Computed values

Task: estimate the r2SCAN result for an O vacancy decorated with SH near the interface of amorphous Al$_{2}$O$_{3}$ on amorphous InGaZnO$_{4}$ (depth in a-Al$_{2}$O$_{3}$ = 0.6 Å, relative to interface 1) (remark: one site in one model; the glass itself may hold the carrier; the passivant doesn't stay bonded at the defect; the defect moves or rebonds away from this site; includes a wider rearrangement of the stack; its depth differs with its charge; the same calculation in HSE06 missed its lab check).
Answer: transition level above valence band of amorphous InGaZnO4 (+5/+3) 0.35 eV

Task: estimate the HSE06 result for N-decorated O vacancy near the interface of amorphous SiO$_{2}$ on amorphous InGaZnO$_{4}$ (depth in a-InGaZnO$_{4}$ = 1.2 Å, relative to interface 2) (remark: one site in one model; one charge is only metastable; the defect moves or rebonds away from this site; includes a wider rearrangement of the stack; an unsure charge correction; its depth differs with its charge; this method missed its lab check).
Answer: transition level above valence band of amorphous InGaZnO4 (+4/+3) 5.01 eV

Task: estimate the HSE06 result for Ga-on-Hf substitutional defect near the amorphous HfO$_{2}$/amorphous InGaZnO$_{4}$ heterointerface (a-HfO$_{2}$ side, 2.0 Å from interface 2, site with 6 O nearest neighbors) (remark: one site in one model; involves a charge at which the stack's own anions bond to each other; not converged with the cell's size; this method missed its lab check).
Answer: transition level above valence band of amorphous InGaZnO4 (+1/-1) 1.55 eV, transition level below conduction band of amorphous InGaZnO4 (+1/-1) 1.07 eV, transition level above valence band of amorphous HfO2 (+1/-1) 1.08 eV and transition level below conduction band of amorphous HfO2 (+1/-1) 4.48 eV